{"formula": "amorphous SiO2 with 4.1 Si-CH3 per nm²", "case": "etch step (*O)3Si(CH3) + HF(g) + NH3(g) → (*O)3SiF + CH4(g) + NH3(g) (HF replacing CH3, with NH3 as the proton's relay), at the Si that starts bonded to O at 1.61, O at 1.64, O at 1.66 and C at 1.84 Å, whose 1.84 Å bond breaks, 1.45 nm² cell", "xc": "rev-vdW-DF2//r²SCAN+rVV10", "remark": "r2SCAN+rVV10 missed its lab check on barriers; a higher saddle may lie on the way; may include the release of crowding strain; one patch of a glass that a learned potential made; one site of one small amorphous model; the saddle covers only a later part of the step", "ΔE‡ relative to the adsorbed reactants [eV]": 1.72, "E_TS (relative to separated reactants) [eV]": 0.59}
{"formula": "Si(110)-Cl surface", "case": "reaction H2(g) + Cl* → H* + HCl(g) (exchange with a surface group; the two bonds swap partners) at a surface Si atom, 1.25 nm² cell", "xc": "RPBE//r²SCAN+rVV10", "remark": "not checked against measurements; a higher saddle may lie on the way; includes the strain of a crowded layer", "forward reaction barrier from the adsorbed state [eV]": 1.99, "TS energy vs. separated reactants [eV]": 2.01, "reverse barrier height with respect to the products in their adsorbed state [eV]": 2.10}